PET-OMat-S (machine-learned potential) run on niobium vanadium boride NbVB2 [P-1] finished: K_0 = 256 GPa
SevenNet-l3i5 (machine-learned potential) run on MgMoMn2B4 [Pmmm] finished: K_0 = 184 GPa